Simulation summary

compound  symmetry  functional  result
rhombohedral Tl2BiU3O12  R-3m, rhombohedral  DFT (r2SCAN)  net spin moment 0.06 μ_B/atom
monoclinic Na2Pa2HfSe6  C2/m, monoclinic  r2SCAN+rVV10  principal component of the electric field gradient at the sodium site -0.18 ×10²¹ V/m²; (Vxx − Vyy)/Vzz at the Na site 0.01; magnitude of the Na quadrupole coupling constant 0.460 MHz; position of the highest-frequency peak in the sodium NQR spectrum 0.230 MHz; principal component of the electric field gradient at the hafnium site 5.23 ×10²¹ V/m²; (Vxx − Vyy)/Vzz at the Hf site 0.75
monoclinic PuICl6  C2/m, monoclinic  r2SCAN+rVV10  average Pu Bader charge 2.25 e; average I Bader charge 0.42 e; average Cl Bader charge -0.44 e
rhombohedral Y8AuAs3Te4  R-3m, rhombohedral  r2SCAN+rVV10  net spin magnetic moment including spin–orbit interaction 0.67 μB per formula unit
tetragonal MnCoSn4  I4/m, tetragonal  DFT (r2SCAN)  electron occupation of the 3d subshell per manganese atom 5.6; occupied Mn 3d band center relative to the Fermi level -3.23 eV; electron occupation of the 3d subshell per cobalt atom 8.0; occupied Co 3d band center relative to the Fermi level -2.06 eV; electron occupation of the 5s subshell per tin atom 1.5; occupied Sn 5s band center relative to the Fermi level -7.42 eV
monoclinic V9Mn2  C2/m, monoclinic  DFT (r2SCAN)  elastic constant C44 69.2 GPa; elastic constant C55 90.1 GPa; elastic constant C66 61.1 GPa; elastic constant C15 7.1 GPa; elastic constant C25 -30.6 GPa; elastic constant C35 10.4 GPa
Ir3PtGe6  R3  DFT (r2SCAN)  ρ 11 g/cm^3
tetragonal Zr2NbPt  P4/mmm, tetragonal  DFT (r2SCAN)  width of the hyperbolic region 0.00 eV; interband ε2 averaged over 800–2500 nm 51
orthorhombic LaMg4Al2  Cmmm, orthorhombic  DFT (r2SCAN)  elastic constant C44 44.2 GPa; elastic constant C55 44.3 GPa; elastic constant C66 44.3 GPa
hexagonal Ba3La  P-6m2, hexagonal  DFT (r2SCAN)  average Ba Bader charge 0.20 e; average La Bader charge -0.57 e
orthorhombic BaSrCdAsP  Cmc21, orthorhombic  r2SCAN+rVV10  conduction-band density-of-states effective mass 0.21 mₑ; effective density of states at the conduction band edge at 300 K 2.4e+18 cm^-3; energy offset of the second conduction band from the first 0.42 eV; hole effective mass 0.46 mₑ; hole density-of-states effective mass 0.55 mₑ; effective density of states in the valence band at 300 K 1e+19 cm^-3
rhombohedral KScO2  R-3m, rhombohedral  DFT (r2SCAN)  band gap pressure coefficient 4.8 meV/GPa; theoretical band-gap deformation potential dE_g/d ln V -0.52 eV; theoretical direct band gap deformation potential ∂Eg,dir/∂ln V -0.57 eV; hydrostatic bulk modulus 109 GPa
monoclinic C12H12AgNO3S  P21, monoclinic  r2SCAN+rVV10 shifted to the HSE06 gap  index of refraction at 589 nm for light polarized 40° from the c-axis 1.65; refractive index along the b axis at 589 nm 1.83; real part of the refractive index at 589 nm with the electric field 35° off the a axis 1.91
hexagonal YRh6Si4  P-6m2, hexagonal  DFT (r2SCAN)  optical dielectric constant (real part, 633 nm) 3.4; ε″(633 nm) 23
rhombohedral LaCoRh2Ga4  R-3m, rhombohedral  DFT (r2SCAN)  density of states at the Fermi energy 0.43 per eV per atom
CoInO3  Pnma  r2SCAN+U  energy spacing of the two uppermost valence bands 0.00 eV